Calculated properties

Within ωB97M-V/SMD//B3LYP-D4, the aqueous cleavage of the Si-N bond of Si(OH)3-NH2 (a cluster model of silicon nitride) by water (no further explicit waters, etchant at 1 mol/L, associative path) (remark: this method missed its lab check; ωB97M-V's Si-N barriers are far below those from measured etch rates) is found to have an in vacuo electronic energy contribution to the free energy of activation at 25 °C of 112.5 kJ mol⁻¹, a ΔΔG‡_solv (continuum model, 25 °C) of -53.3 kJ mol⁻¹, a ZPE correction to the activation free energy at 25 °C of 6.6 kJ mol⁻¹, a thermal enthalpy contribution to ΔG‡ at 25 °C of -3.7 kJ mol⁻¹ and a −TΔS‡ at 25 °C of 28.1 kJ mol⁻¹.
the aqueous cleavage of the B-O bond of B(OH)2-OSi(OH)3 (a cluster model of borosilicate glass) by HF2⁻ with NH4⁺ (3 further explicit waters, etchant at 1 mol/L, its parts already together, associative path) was studied in ωB97M-V/SMD//B3LYP-D4 (remark: this method missed its lab check), where its in vacuo electronic energy contribution to the free energy of activation at 25 °C equals -22.6 kJ mol⁻¹, its ΔΔG‡_solv (continuum model, 25 °C) equals -11.5 kJ mol⁻¹, its ZPE correction to the activation free energy at 25 °C equals 13.5 kJ mol⁻¹, its thermal enthalpy contribution to ΔG‡ at 25 °C equals -5.5 kJ mol⁻¹ and its −TΔS‡ at 25 °C equals 65.7 kJ mol⁻¹.
Within ωB97M-V/SMD//B3LYP-D4, the aqueous cleavage of the Ge-H bond of GeH(SiH3)2-H (a cluster model of SiGe) by HF2⁻ (3 further explicit waters, etchant at 1 mol/L, direct path with no adduct) (remark: this method missed its lab check; ωB97M-V's barriers for Ge and SiGe are far above those from measured etch rates) is found to have an in vacuo electronic energy contribution to the free energy of activation at 25 °C of 40.3 kJ mol⁻¹, a ΔΔG‡_solv (continuum model, 25 °C) of 41.2 kJ mol⁻¹, a ZPE correction to the activation free energy at 25 °C of 1.9 kJ mol⁻¹, a thermal enthalpy contribution to ΔG‡ at 25 °C of 2.2 kJ mol⁻¹ and a −TΔS‡ at 25 °C of 48.7 kJ mol⁻¹.
the aqueous cleavage of the Si-O bond of Si(CH3)3-OSi(OH)3 (a cluster model of a silylated oxide or low-k film) by HF with acetic acid (3 further explicit waters, etchant at 1 mol/L, its parts already together, associative path) was studied in ωB97M-V/SMD//B3LYP-D4 (remark: this method missed its lab check), where its in vacuo electronic energy contribution to the free energy of activation at 25 °C equals 88.5 kJ mol⁻¹, its ΔΔG‡_solv (continuum model, 25 °C) equals -59.3 kJ mol⁻¹, its ZPE correction to the activation free energy at 25 °C equals 1.9 kJ mol⁻¹, its thermal enthalpy contribution to ΔG‡ at 25 °C equals -2.4 kJ mol⁻¹ and its −TΔS‡ at 25 °C equals 63.2 kJ mol⁻¹.
the aqueous cleavage of the B-O bond of [B(OH)3-OSiH3]⁻ (a cluster model of borosilicate glass) by HF with H3O⁺ (3 further explicit waters, etchant at 1 mol/L, its parts already together, dissociative path) was studied in ωB97M-V/SMD//B3LYP-D4 (remark: this method missed its lab check), where its in vacuo electronic energy contribution to the free energy of activation at 25 °C equals 47.5 kJ mol⁻¹, its ΔΔG‡_solv (continuum model, 25 °C) equals -23.8 kJ mol⁻¹, its ZPE correction to the activation free energy at 25 °C equals 0.5 kJ mol⁻¹, its thermal enthalpy contribution to ΔG‡ at 25 °C equals -4.1 kJ mol⁻¹ and its −TΔS‡ at 25 °C equals 10.1 kJ mol⁻¹.
Within ωB97M-V/SMD//B3LYP-D4, the aqueous-phase hydrolysis of the Si-O linkage by H3O⁺ in the Si(OSiH3)2F-OSiH3 cluster representing SiO2 (3 further explicit waters, etchant at 1 mol/L, associative path) (remark: this method missed its lab check; probably too high, as the hydronium must stay beside the bond) is found to have an in vacuo electronic energy contribution to the free energy of activation at 25 °C of 33.7 kJ mol⁻¹, a ΔΔG‡_solv (continuum model, 25 °C) of 5.5 kJ mol⁻¹, a ZPE correction to the activation free energy at 25 °C of 3.1 kJ mol⁻¹, a thermal enthalpy contribution to ΔG‡ at 25 °C of -2.6 kJ mol⁻¹ and a −TΔS‡ at 25 °C of 63.1 kJ mol⁻¹.
Si-O bond breaking by H3PO4(aq) in SiO2 modeled as a Si(OSiH3)2(OH)-OH cluster (3 further explicit waters, etchant at 1 mol/L, associative path) was studied in ωB97M-V/SMD//B3LYP-D4 (remark: this method missed its lab check), where its in vacuo electronic energy contribution to the free energy of activation at 25 °C equals -53.0 kJ mol⁻¹, its ΔΔG‡_solv (continuum model, 25 °C) equals 39.2 kJ mol⁻¹, its ZPE correction to the activation free energy at 25 °C equals 12.6 kJ mol⁻¹, its thermal enthalpy contribution to ΔG‡ at 25 °C equals -2.9 kJ mol⁻¹ and its −TΔS‡ at 25 °C equals 65.3 kJ mol⁻¹.
Within ωB97M-V/SMD//B3LYP-D4, the aqueous cleavage of the Si-O bond of Si-OH at a corner of the cube Si8O12, whose other corners bear H (a cluster model of SiO2) by HF2⁻ (3 further explicit waters, etchant at 1 mol/L, associative path) (remark: this method missed its lab check) is found to have an in vacuo electronic energy contribution to the free energy of activation at 25 °C of -68.9 kJ mol⁻¹, a ΔΔG‡_solv (continuum model, 25 °C) of 51.9 kJ mol⁻¹, a ZPE correction to the activation free energy at 25 °C of 14.4 kJ mol⁻¹, a thermal enthalpy contribution to ΔG‡ at 25 °C of 1.1 kJ mol⁻¹ and a −TΔS‡ at 25 °C of 55.6 kJ mol⁻¹.